crystal  space group  functional  Fermi velocity [10⁵ m/s]
ZrPdSb  Pnma, #62  r²SCAN  3.42
MgZn2-type NdOs2  -  r²SCAN  3.26